Calculated properties

1. 4H-SiC, substitutional zinc on the carbon site, lattice site of multiplicity 2 and Wyckoff letter b, bonded to 4 Si, bond lengths averaging 1.88 Å: HSE06 nearest-neighbor Zn-C distance (charge state +4) 2.13 Å, off-centre displacement of the Zn atom at charge +4 1.32 Å, nearest-neighbor Zn-Si distance (charge state +3) 2.23 Å, off-centre displacement of the Zn atom at charge +3 0.14 Å, nearest-neighbor Zn-Si distance (charge state +2) 2.22 Å, off-centre displacement of the Zn atom at charge +2 0.10 Å
2. C in Fd-3m, Zn on C's site: HSE06 nearest-neighbor Zn-C distance (charge state +1) 1.82 Å, off-centre displacement of the Zn atom at charge +1 0.00 Å, nearest-neighbor Zn-C distance (charge state 0) 1.78 Å, off-centre displacement of the Zn atom at charge 0 0.05 Å, nearest-neighbor Zn-C distance (charge state -1) 1.78 Å, off-centre displacement of the Zn atom at charge -1 0.04 Å